Computed values

crystal	symmetry	system	functional	remark	result
cubic indium(III) oxide	-	zinc–fluorine complex (ZnIn–FO), most stable geometry for each charge state	DD-r2SCAN	the supercell may bias an open shell's anisotropy; not checked against measurements	minimum dE_f/dε over defect orientations for biaxial tensile strain in the (001) plane, q = +1, EF at the VBM -19 meV/%; largest (most positive) strain derivative of the formation energy among defect orientations, (001) biaxial tension, charge state +1, Fermi level at the valence band maximum 80 meV/%; lowest slope of formation energy vs. tensile strain among defect orientations, uniaxial stress along [110], charge +1, Fermi level at the valence band maximum -16 meV/%; upper limit over orientations of the formation energy vs. tensile strain slope, uniaxial stress along [110], charge +1, Fermi energy at the valence band edge 64 meV/%
corundum (aluminum oxide)	-	yttrium–lanthanum complex (YAl–LaAl), most stable geometry for each charge state	DD-r2SCAN	the supercell may bias an open shell's anisotropy; not checked against measurements	biaxial strain coefficient of the formation energy ((001) plane, tensile strain positive) in charge state +1, Fermi energy at the valence-band maximum -993 meV/%; lowest slope of formation energy vs. tensile strain among defect orientations, uniaxial stress along [100], charge +1, Fermi level at the valence band maximum -400 meV/%; upper limit over orientations of the formation energy vs. tensile strain slope, uniaxial stress along [100], charge +1, Fermi energy at the valence band edge -323 meV/%
α-quartz silica	-	sulfur–sulfur complex (SO–SO), most stable geometry for each charge state	hybrid DFT (HSE06)	the supercell may bias an open shell's anisotropy; not checked against measurements	biaxial strain coefficient of the formation energy ((001) plane, tensile strain positive) in charge state +1, Fermi energy at the valence-band maximum -106 meV/%; lowest slope of formation energy vs. tensile strain among defect orientations, uniaxial stress along [100], charge +1, Fermi level at the valence band maximum -52 meV/%; upper limit over orientations of the formation energy vs. tensile strain slope, uniaxial stress along [100], charge +1, Fermi energy at the valence band edge -48 meV/%
B1 magnesium oxide	-	scandium–boron complex (ScMg–BMg), most stable geometry for each charge state	DD-r2SCAN	the supercell may bias an open shell's anisotropy; not checked against measurements	minimum dE_f/dε over defect orientations for biaxial tensile strain in the (001) plane, q = +1, EF at the VBM -96 meV/%; largest (most positive) strain derivative of the formation energy among defect orientations, (001) biaxial tension, charge state +1, Fermi level at the valence band maximum -75 meV/%; lowest slope of formation energy vs. tensile strain among defect orientations, uniaxial stress along [110], charge +1, Fermi level at the valence band maximum -79 meV/%; upper limit over orientations of the formation energy vs. tensile strain slope, uniaxial stress along [110], charge +1, Fermi energy at the valence band edge -11 meV/%
monoclinic gallium(III) oxide	-	zinc–chlorine complex (ZnGa–ClO), most stable geometry for each charge state	HSEsol	the supercell may bias an open shell's anisotropy; not checked against measurements	biaxial strain coefficient of the formation energy ((001) plane, tensile strain positive) in charge state +1, Fermi energy at the valence-band maximum -233 meV/%; formation energy change per unit tensile strain under [100] uniaxial stress, q = +1, EF at the valence band maximum -67 meV/%
disilicon dinitride oxide (Si2N2O)	Cmc21	bismuth atom occupying a silicon lattice site (BiSi), most stable geometry for each charge state	hybrid DFT (HSE06)	the supercell may bias an open shell's anisotropy; not checked against measurements	slope of the defect formation energy versus biaxial strain in the (001) plane (tensile positive) for charge state 0 -237 meV/%; strain coefficient of the formation energy for uniaxial stress along [100], tension positive, charge state q = 0 -141 meV/%
monoclinic zirconium dioxide	P21/c	yttrium–tantalum complex (YZr–TaZr), most stable geometry for each charge state	DFT (r2SCAN)	the supercell may bias an open shell's anisotropy; not checked against measurements	biaxial strain coefficient of the formation energy ((001) plane, tensile strain positive) in charge state -1, Fermi energy at the valence-band maximum -84 meV/%; formation energy change per unit tensile strain under [100] uniaxial stress, q = -1, EF at the valence band maximum -61 meV/%
rhombohedral LaAlO3	R-3c	F on O's site next to Mg on Al's site, in its lowest form at each charge	hybrid DFT (HSE06)	rough, as the host's stress is far from linear; the supercell may bias an open shell's anisotropy; not checked against measurements	biaxial strain coefficient of the formation energy ((001) plane, tensile strain positive) in charge state +1, Fermi energy at the valence-band maximum -199 meV/%; lowest slope of formation energy vs. tensile strain among defect orientations, uniaxial stress along [100], charge +1, Fermi level at the valence band maximum -50 meV/%; upper limit over orientations of the formation energy vs. tensile strain slope, uniaxial stress along [100], charge +1, Fermi energy at the valence band edge -38 meV/%
hafnium silicate (HfSiO4)	I41/amd	cobalt atom occupying a hafnium lattice site (CoHf), most stable geometry for each charge state	hybrid DFT (HSE06)	the supercell may bias an open shell's anisotropy; not checked against measurements	slope of the defect formation energy versus biaxial strain in the (001) plane (tensile positive) for charge state 0 110 meV/%; strain sensitivity of the defect formation energy under [100] uniaxial tensile stress, signed minimum over orientations (q = 0) 31 meV/%; dE_f/dε for uniaxial stress ∥ [100] (ε > 0 in tension, q = 0, max. over orientations) 74 meV/%